{"formula": "(001)-oriented ZrPtPd₂ surface", "sg": "Cmcm", "case": "9.2 Å film", "xc": "HSE06", "remark": "doubtful: it includes the strain energy of another functional's geometry", "surface energy [J/m2]": 1.6}
{"formula": "Y₂Co₂In", "sg": "C2/c", "xc": "r²SCAN+rVV10", "density of states within about 0.4 eV of the Fermi level [states/eV per atom]": 0.865, "spin polarisation near the Fermi level [%]": -30.56, "largest spin moment on one atom [μB]": 1.232}
{"formula": "CaAg₂", "sg": "Imma", "case": "neutral Ag antisite on the Ca site, 24-atom cell", "xc": "optB88-vdW", "density of states within about 0.4 eV of the Fermi level [states/eV per atom]": 0.380}
{"formula": "Ni2B", "sg": "Fm-3m", "case": "neutral Ni-on-B antisite, 24-atom cell, B-rich", "xc": "r2SCAN", "formation energy [eV]": 3.7}
{"formula": "BaV2P2", "sg": "I4/mmm", "case": "S substituting for P, 1 in 10", "xc": "HSE06", "density of states within about 0.4 eV of the Fermi level [states/eV per atom]": 0.459}
{"formula": "MgInAl", "sg": "P4/nmm", "case": "neutral Al antisite on the In site, 54-atom cell, from the pure elements", "xc": "HSE06", "remark": "doubtful: it includes the strain energy of another functional's geometry", "formation energy [eV]": 0.2}
{"formula": "(110)-oriented Ca₂AuN surface", "sg": "Cmcm", "case": "3.4 Å film", "xc": "PBEsol", "surface energy [J/m2]": 0.9}
{"formula": "monoclinic AlNbO4", "sg": "C2/m", "case": "Ta substituting for Nb, 1 in 6", "xc": "PET-OMat-S (machine-learned potential)", "substitution energy [eV]": -1.1}
{"formula": "NbFe₃Ga₂", "sg": "P3̄m1", "xc": "MACE-MPA-0 (machine-learned potential)", "formation energy [eV/atom]": -0.2}
{"formula": "Sr₂IrGaO₆", "sg": "C2/m", "case": "neutral Sr vacancy, 30-atom cell, from the pure elements", "xc": "MACE-MPA-0 (machine-learned potential)", "formation energy [eV]": 6.6}
{"formula": "Pb₇S₅SeTe", "sg": "Cm", "case": "neutral Se antisite on the S site (site 3 of 5), 42-atom cell, from the pure elements", "xc": "PBEsol", "formation energy [eV]": 0.1}
{"formula": "Fe₅Co₄Pd", "sg": "P4/m", "xc": "r2SCAN", "lattice constant a [Å]": 6.443, "lattice constant c [Å]": 2.878, "density [g/cm³]": 8.638, "mean distance to the nearest neighbour [Å]": 2.454, "shortest distance between two atoms [Å]": 2.432}
{"formula": "(101̄0)-oriented CoIn₆Bi₂ surface", "sg": "P6̄2m", "case": "20.7 Å film", "xc": "HSE06", "remark": "doubtful: it includes the strain energy of another functional's geometry", "surface energy [J/m2]": 0.3}
{"formula": "Mg2PdAl", "sg": "P63/mmc", "case": "(0001) surface, 8.6 Å film", "xc": "BLYP", "remark": "doubtful: it includes the strain energy of another functional's geometry", "surface energy [J/m2]": 0.6}
{"formula": "Cu2NbVO6", "sg": "R3", "xc": "PET-OMat-S+D3(BJ) (machine-learned potential)", "volume [Å³/atom]": 11}
{"formula": "Sb₆S₂Se₄Te₃", "sg": "P1", "case": "neutral Se vacancy (site 1 of 4), 30-atom cell, from the pure elements", "xc": "r²SCAN+D3(BJ)", "formation energy [eV]": 1.3}
{"formula": "Ta₃V₃O₁₃", "sg": "Cm", "xc": "PBEsol", "remark": "doubtful: it relaxed to a cell whose proportions differ from the given one's by over 8%", "largest spin moment on one atom [μB]": 1.118}
{"formula": "Zr₂NiCu₃Si₄", "sg": "P4̄m2", "case": "Ag at the Cu position (site 1 of 3), 1 in 12", "xc": "r2SCAN", "density of states within about 0.4 eV of the Fermi level [states/eV per atom]": 0.240}
{"formula": "HfPtS3Se", "sg": "Pm", "case": "sheet, 2 layers", "xc": "LDA", "electron effective mass [m_e]": 0.44}
{"formula": "Y8InSe4", "sg": "I4/m", "case": "(101) surface, 7.5 Å film", "xc": "HSE06", "calculated band gap [eV]": 0.0}
{"formula": "LaPt", "case": "(110) film, about 13 Å thick", "xc": "vdW-DF3-opt2", "work function [eV]": 3.5}
{"formula": "ordered Mg₀.₂₅Cd₀.₂₅Hg₀.₅Se", "sg": "P3m1", "xc": "HSE06", "calculated widest gap near the Fermi level [eV]": 0.762, "calculated gap between filled and empty levels [eV]": 0.762}
{"formula": "In2Sb2Se3Te3", "sg": "P1", "case": "sheet, 1 layer", "xc": "SevenNet-l3i5 (machine-learned potential)", "remark": "doubtful: it includes the strain energy of another functional's geometry", "formation energy [eV/atom]": -0.3}
{"formula": "Bi2OS2", "sg": "Cmme", "case": "As substituting for S (4-fold site), 1 in 12", "xc": "r²SCAN+D3(BJ)", "substitution energy [eV]": 1.8}